Calculated properties

| Formula | System | Theory | Remark | Result |
|---|---|---|---|---|
| bare monoclinic HfO2(001) | ordered monolayer of the amine C4H11N (R-NH2 → RNH2*, R = butyl), 2.53 molecules per nm², 2 per cell | r²SCAN+rVV10 on rev-vdW-DF2 geometries | not checked against measurements; includes a rearrangement of the surface | reaction energy per molecule relative to the uncoated surface and gas-phase molecules (negative = favorable) -2.23 eV |
| clean TiN(100) surface | ordered monolayer of the phosphonic acid C12H11O3P (R-PO(OH)2 → RPO3H* + ½ H2, R = biphenyl-4-yl), coverage 3.2 molecules nm⁻², 2 per surface cell | rev-vdW-DF2 | not checked against measurements | reaction energy per molecule relative to the uncoated surface and gas-phase molecules (negative = favorable) -3.56 eV; grafting energy per unit area from the vapour onto the ungrafted surface (negative = favourable) -11.4 eV/nm²; work function of the bare surface 3.19 eV |
| bare Mo(110) | ordered monolayer of the thiol C2H6S (R-SH → RS* + ½ H2, R = ethyl), 4.09 molecules per nm², 2 per cell | rev-vdW-DF2 | not checked against measurements | reaction energy per molecule relative to the uncoated surface and gas-phase molecules (negative = favorable) -2.59 eV; grafting energy per unit area from the vapour onto the ungrafted surface (negative = favourable) -10.6 eV/nm²; work function of the bare surface 4.85 eV |
| α-cristobalite SiO₂(101) with 4.9 Q³ silanols per nm² | ordered monolayer of the silanetriol C11H26O3Si (O-H* + R-Si(OH)3 → O-Si(OH)2R* + H2O, R = undecyl), coverage 4.9 molecules nm⁻², 2 per surface cell | r²SCAN+rVV10 on rev-vdW-DF2 geometries | not checked against measurements; the silanes aren't cross-linked | reaction energy per molecule relative to the uncoated surface and gas-phase molecules (negative = favorable) -1.52 eV |
| clean (0001) facet of α-phase Al₂O₃ | ordered monolayer of the phosphonic acid C8H19O3P (R-PO(OH)2 → RPO3H* + H*, R = octyl, H* on a surface anion), coverage 2.56 molecules nm⁻², 1 per surface cell | rev-vdW-DF2 | not checked against measurements; protons moved, so the layer isn't quite the equation's product; includes a rearrangement of the surface | reaction energy per molecule relative to the uncoated surface and gas-phase molecules (negative = favorable) -4.82 eV; grafting energy per unit area from the vapour onto the ungrafted surface (negative = favourable) -12.3 eV/nm² |
| Ru(0001) (clean surface) | ordered monolayer of the thiol C4H10S (R-SH → RS* + ½ H2, R = butyl), coverage 4.54 molecules nm⁻², 2 per surface cell | r²SCAN+rVV10 on rev-vdW-DF2 geometries | not checked against measurements | reaction energy per molecule relative to the uncoated surface and gas-phase molecules (negative = favorable) -2.60 eV; work function of the bare surface 5.16 eV |
| (1̄11) face of bare monoclinic ZrO₂ | ordered monolayer of the carboxylic acid C11H5F17O2 (R-COOH → RCOO* + H*, R = 1H,1H,2H,2H-perfluorodecyl, H* on a surface anion), coverage 2.25 molecules nm⁻², 1 per surface cell | optB88-vdW on rev-vdW-DF2 geometries | not checked against measurements | reaction energy per molecule relative to the uncoated surface and gas-phase molecules (negative = favorable) -3.45 eV |
| W(110) (clean surface) | ordered monolayer of the phosphonic acid C11H25O3P (R-PO(OH)2 → RPO3H* + ½ H2, R = undecyl), coverage 4.72 molecules nm⁻², 1 per surface cell | optB88-vdW on rev-vdW-DF2 geometries | not checked against measurements | reaction energy per molecule relative to the uncoated surface and gas-phase molecules (negative = favorable) -4.14 eV |